First-principles data

Formula  System  Theory  Remark  Adlayer penetration energy, referenced to the gas-phase molecule [eV]
H2* on TaSi2(10-12) (Si-terminated) with 9.2 Cl per nm² pre-adsorbed  slab area 1.53 × 10⁻¹⁴ cm² per cell  RPBE//rev-vdW-DF2  may include a further rebuilding of the surface; the layer is metastable; a rough estimate, and no saddle  0.96
Al(CH3)3* on Al3Ta(110) (Al-terminated) with 5.7 I per nm² pre-adsorbed  slab area 1.4 × 10⁻¹⁴ cm² per cell  optB88-vdW//rev-vdW-DF2  a rough estimate, and no saddle  0.15